Simulation summary

At the r2SCAN level, LaAu2Zn4 [Cmmm] shows an electric field gradient (EFG) Vzz at gold nuclei of -14.4 ×10²¹ V/m² and a quadrupole asymmetry parameter for gold of 0.14.
At the r2SCAN level, BaLaPt2 [R-3m] shows an electric field gradient (EFG) Vzz at platinum nuclei of 0.17 ×10²¹ V/m² and a quadrupole asymmetry parameter for platinum of 0.00.